compound; system; theory; shortest bond length N-H [Å]; longest bond length N-H [Å]; bond length N-Si [Å]; bond length N-Al (to the adsorbate) [Å]; hydrogen-bond length from H to its acceptor (donated to N) [Å]
β-Si3N4(0001) (6.0 NH2/nm², 6.0 NH/nm²); "surface N atom (bonded to 2 H and Si, and to Al of the adsorbate; donating an H bond to N; level with the adsorbate-free surface's top heavy atom) beside intact adsorbed AlMe3, at a coverage of 0.67/nm²"; r2SCAN+rVV10; 1.02; 1.03; 1.78; 2.03; 1.98